Computed values

Calculations on 4H-SiC, doped with 10^20.7 cm⁻³ Al, grown at 1900 °C with anion share 1 with VASP (PBEsol with hybrid band edges) yield a common logarithm of the number of holes per cubic centimeter of 18.15, a decimal logarithm of the compensation charge density in cm⁻³ of 19.43 and a dopant supersaturation of 0.504 eV.
Calculations on NaSrPO₄ [P3m1] with DFT-r2SCAN yield a cell volume per atom of 12.8 Å³ per atom.
Calculations on CaBeF₄ [I4₁/a] with DFT-r2SCAN yield a computed direct gap Eg^dir of 9.07 eV.
With r²SCAN+rVV10, we obtain for TiO₂ [P4₂/nmc] a hole effective mass in the heaviest direction of 2.93 mₑ, a separation ΔE between the top valence band and the next lower band at the hole band edge of 0.00 eV, a closest approach in energy of the next band to the lowest conduction band in the vicinity of the CBM of 0.25 eV and a smallest separation ΔE_min to the next band for near-edge hole states of 0.00 eV. Measurements on TiO2 (anatase, I41/amd) find a hole mass of 0.8 m_e (298 K).
With r²SCAN+rVV10, we obtain for a (112̄0)-oriented CaAlGeH surface [P3m1] a surface energy γ of 1.10 J/m^2.
With DFT-r2SCAN, we obtain for Na2BeF4 [Fddd] a crystallographic density Dx of 2.64 g/cm^3 and a crystal binding energy relative to isolated atoms of 4.60 eV atom⁻¹. Experiment gives Na2BeF4 (orthorhombic, Pnma) a density of 2.47 g/cm³ (298 K).
With DFT-r2SCAN, we obtain for NaReN2 [P63/mmc] a crystallographic density Dx of 9.44 g/cm^3, an energy relative to competing phases of -169 meV/atom and a crystal binding energy relative to isolated atoms of 5.04 eV atom⁻¹.
With DFT-r2SCAN, we obtain for cubic SrF₂ a crystallographic density Dx of 4.30 g/cm^3, an energy relative to competing phases of -872 meV/atom and a crystal binding energy relative to isolated atoms of 5.42 eV atom⁻¹. As measured, SrF2 (Fm-3m) has a density of 4.25 g/cm³ (fluorite, directly measured, not X-ray density) and a cohesive energy of 5.29 eV per atom (fluorite).
With DFT-r2SCAN, we obtain for Gd₃YO₆ [R3̄] a cell volume per atom of 15.6 Å³ per atom.
With DFT-r2SCAN, we obtain for AcTh₃N₅ [P3m1] a cell volume per atom of 18.6 Å³ per atom.
With DFT-HSE06, we obtain for TlZnCl₃ [P6₃/mmc] a computed bandgap of 4.57 eV.
With DFT-PBE, we obtain for Pt₂Ag [Fd3̄m] a cell volume per atom of 17.5 Å³ per atom.
Calculations on AcPaO4 [I41/a] with DFT-r2SCAN yield a crystallographic density Dx of 9.62 g/cm^3, an energy relative to competing phases of 52 meV/atom and a crystal binding energy relative to isolated atoms of 7.43 eV atom⁻¹.
Calculations on the Sr impurity in a 30 nm Ga₂₀In₁₆N₃₆ layer with VASP (PBE+U) yield a trap energy measured from the top of the valence band of 0.7507 eV, an energy barrier for electron capture of 0.219 eV, a common logarithm of the Shockley–Read–Hall recombination lifetime of -7.25 s and a log₁₀ η_IQE (J = 10 A/cm²) of 1.04 %.
Calculations on Tl2Cu2GeS4 [Pccm] with HSE06+D3 yield a ΔEf of -0.39 eV atom⁻¹.
With DFT-r2SCAN, we obtain for a (1 1 0)-oriented PtGe₂ surface [Pnnm] a workfunction of 4.44 eV.
With VASP (PBEsol with hybrid band edges), we obtain for a crystal of GaSe grown at anion share 0.77 and a temperature of 800 °C, with cadmium doping of 10^18 per cm³ (remark: in holes, at the solubility limit) a log₁₀(doping limit/cm⁻³) of 16.20.
Calculations on TbRe₄Si₂ [Cmmm] with DFT-r2SCAN yield a cell volume per atom of 16.5 Å³ per atom.
Calculations on ScZrPt [Fmmm] with DFT-r2SCAN yield a net spin moment of 0.05 μB per atom.
With DFT-r2SCAN, we obtain for LaNi₂Be₂ [I4/mmm] a net spin moment of 0.00 μB per atom.
With DFT-r2SCAN, we obtain for a (101̄0)-oriented Mg₂Cu₃Si surface [P6₃/mmc] a workfunction of 4.01 eV.
With DD-r²SCANH with spin-orbit coupling, we obtain for CdGeI [P3̄m1] a computed bandgap of 1.19 eV.
Calculations on a (0 0 1)-oriented ErZrRu₂ surface [P4/mmm] with PET-MAD (on structures that it relaxed, not DFT) yield an Ea(N₂(g) dissociative adsorption, MLIP//MLIP) of 0.00 eV and a MLIP activation barrier Ea for dissociation of adsorbed N₂ at MLIP-optimized geometries of 1.05 eV.
With VASP (PBE, initial state), we obtain for the H–Si(NH)–O–Si(O)–OH dimer under +2% strain a N 1s BE shift of -0.85 eV and a Si 2p chemical shift for the right-hand atom of 0.84 eV.
Calculations on a (1 2 1)-oriented DyScS₃ surface [Pnma] with DFT-r2SCAN (remark: 4f levels left out) yield an IP of 6.18 eV.
Calculations on Eu₂AsSe [P4/mmm] with r²SCAN+rVV10 yield a particle elongation (Gibbs–Wulff construction) of 1.01, a particle flatness (Wulff model) of 1, a dominant facet family's share of the equilibrium crystal shape (ECS) area of 67 %, an area-averaged γ of the equilibrium crystal shape (ECS) of 0.69 J/m^2, an energy of formation of a 5 nm nanocrystal of -1.714 eV atom⁻¹ and a degree of sphericity of the equilibrium crystal habit of 0.81.
Calculations on a (1 1 1)-oriented Cu3Au-type TaIr₃ surface with DFT-PBE yield a workfunction of 5.25 eV.
Calculations on a (101̄3)-oriented NaCu₄S₄ surface [P3̄m1] with DFT-PBE yield a workfunction of 4.98 eV.
With DFT-r2SCAN, we obtain for ScCo₂SiC [Cmcm] a computed bandgap of 0.00 eV.
Calculations on ordered Ga₁.₁₂₅Al₀.₈₇₅O₃ [Pm] with DFT-r2SCAN yield a net spin moment of 0.00 μB per atom.
With DFT-HSE06, we obtain for AuInCl6 [C2] a computed bandgap of 2.39 eV.
Calculations on RbSnTeCl [Pmn2₁] with DFT-r2SCAN yield a crystallographic density Dx of 4.31 g/cm^3, an energy relative to competing phases of 39 meV/atom and a crystal binding energy relative to isolated atoms of 3.10 eV atom⁻¹.